We ran DFT-r2SCAN on Zr6AgAu [Pm-3] and found that its formation energy is -0.19 eV atom⁻¹.